According to LDA, CdSc2O4 in Fd-3m has a conduction-band effective mass of 0.35 m_0.
At the r2SCAN+rVV10 level, La2ScAl3O9 in P-3m1 shows a conduction-band effective mass of 0.88 m_0.
According to PBEsol, CsRbO in F-43m (-1.5% biaxial strain parallel to (001)) has a conduction-band effective mass of 0.33 m_0.
At the r2SCAN level, MgZn4S5 in Cm (lattice parameters set to CdZn4S5 values) shows a conduction-band effective mass of 0.20 m_0.
At the PBEsol level, Hf2ZrSiO8 in I-4m2 shows a conduction-band effective mass of 0.57 m_0.
At the vdW-DF-cx level, Mo2SSe2Te in P21/m (+2.4% biaxial strain parallel to (001)) shows a conduction-band effective mass of 0.71 m_0.
At the LDA level, ScInN2 in R-3m shows a conduction-band effective mass of 0.39 m_0.
At the PBEsol level, PbSc2ZrO6 in R32 (P = 16 GPa) shows a conduction-band effective mass of 0.65 m_0.